Computed values

bare W(110) surface, reaction MoOCl4 → MoOCl3* + Cl* at a full inhibitor layer of aniline (bound by aniline → C6H6N* + ½ H2; 2.7 per nm²), less one molecule per cell,, supercell area 1.48 nm², p_gas = 10 Pa | transition-state theory on r2SCAN+rVV10 (remark: not checked against measurements; from a constrained structure, not a true saddle; with estimated vibrations) | Arrhenius activation energy for reaction from the adsorbed state (400 °C): 0.63 eV | log10 of the pre-exponential factor for the reaction from the adsorbed state in s⁻¹ at 400 °C: 13.2 | log10[k(400 °C)/s⁻¹] for the adsorbed precursor state reacting: 8.5 | log10 of the rate constant of the reverse reaction in s⁻¹ at 400 °C: 9.7 | log10 of the one-way (forward) rate per site in s⁻¹ at 400 °C, with no reverse reaction: 4.1
bare Cu(111) surface, reaction AlEt3 → AlEt2* + Et* (AlEt3 = triethylaluminium) at a full inhibitor layer of aniline (bound by aniline → C6H6N* + ½ H2; 5.4 per nm²), supercell area 1.48 nm², p_gas = 10 Pa | transition-state theory on optB88-vdW//r2SCAN+rVV10 (remark: not checked against measurements; a structure isn't fully relaxed; a surface atom is drawn up, over an unknown barrier; an inhibitor lifts off the surface, over an unknown barrier; from a constrained structure, not a true saddle; includes a rearrangement of the surface; the inhibitors move aside, over an unknown barrier; with estimated vibrations) | log10[k(250 °C)/s⁻¹] for the adsorbed precursor state reacting: -25.1
amorphous HfO2 with 6.7 OH per nm², reaction O-H* + GaCl3 → O-GaCl2* + HCl at a full inhibitor layer of (dimethylamino)trimethylsilane (bound by SiMe3(NMe2) + H* → SiC3H9* + C2H7N; 2.5 per nm²), 1.19 nm² cell | optB88-vdW//r2SCAN+rVV10 (remark: not checked against measurements; one patch of a glass that a learned potential made) | reaction energy from the separated reactants to the separated products: -0.54 eV
a-SiO₂ slab with 4.1 surface OH per nm², reaction O-H* + Ru(EtCp)2 → O-Ru(EtCp)* + EtCpH (Ru(EtCp)2 = bis(ethylcyclopentadienyl)ruthenium) at a full inhibitor layer of tris(dimethylamino)(methyl)silane (bound by SiMe(NMe2)3 + H* → SiC5H15N2* + C2H7N; 1.4 per nm²), supercell area 1.45 nm², p_gas = 10 Pa | transition-state theory on HSE06-D3(BJ)//r2SCAN+rVV10 (remark: not checked against measurements; one patch of a glass that a learned potential made; the slab has a lower form; with estimated vibrations) | base-10 logarithm of the product desorption rate constant in s⁻¹ at 250 °C: 8.6 | log10 γ (γ = reaction probability per collision) at 250 °C: -25.5
pristine TiN(100), reaction [C5H9O2]* + Mo(CO)6 → [C5H9O2]Mo(CO)5* + CO at a full inhibitor layer of pivalic acid (bound by tBuCOOH → C5H9O2* + ½ H2; 3.9 per nm²), supercell area 1.78 nm², p_gas = 10 Pa | transition-state theory on rev-vdW-DF2//r2SCAN+rVV10 (remark: not checked against measurements; from a constrained structure, not a true saddle; its electronic state is in doubt; the reference layer relaxed to a lower form; with estimated vibrations) | Arrhenius activation energy for reaction from the adsorbed state (250 °C): 5.73 eV | log10[k(250 °C)/s⁻¹] for the adsorbed precursor state reacting: -44.6
bare Ru(0001) surface, reaction Ir(acac)3 → C15H20IrO6* + H* (by C-H scission; Ir(acac)3 = tris(acetylacetonato)iridium), supercell area 1.57 nm², p_gas = 10 Pa | transition-state theory on optB88-vdW//r2SCAN+rVV10 (remark: r2SCAN+rVV10 missed its lab check on sticking probabilities; assumes that the H is carried off; crowded by its periodic images; the adsorbed molecule has a nearly broken bond) | log10 of the net rate per site in s⁻¹ at 150 °C, for this reaction in the absence of competing ones: 1.3 | log10 of the net rate per site in s⁻¹ at 250 °C, for this reaction in the absence of competing ones: 3.5 | log10 of the net rate per site in s⁻¹ at 350 °C, for this reaction in the absence of competing ones: 4.0 | log10 of the net rate per site in s⁻¹ at 450 °C, for this reaction in the absence of competing ones: 3.9
amorphous MoO₃ with an OH density of 4.1 nm⁻², as a model of native Mo oxide, reaction C2H5O* + H2O → EtOH + OH* at a full inhibitor layer of ethanol (bound by EtOH + OH* → C2H5O* + H2O; 3.4 per nm²), 1.46 nm² of surface per supercell | r2SCAN+rVV10 (remark: one patch of a glass that a learned potential made) | TS imaginary frequency (lower bound): 197 1/cm | zero-point vibrational energy (ZPVE) correction to the transition-state energy vs separated reactants: 0.02 eV
a-Al₂O₃ slab with 7.2 surface OH per nm², reaction Mo(CO)6 → Mo(CO)5* + CO at a full inhibitor layer of octylphosphonic acid (bound by OctPO3H2 → OctPO3H2*; 4.5 per nm²), less one molecule per cell,, 1.11 nm² of surface per supercell | r2SCAN+rVV10 (remark: an unconfirmed saddle; one patch of a glass that a learned potential made; the reference layer relaxed to a lower form; the slab has a lower form) | partial charge of the reacting O atom at the transition state from Bader analysis: -1.45 e | partial charge of the reacting Mo atom at the transition state from Bader analysis: 1.42 e | partial charge of the reacting C atom at the transition state from Bader analysis: 1.12 e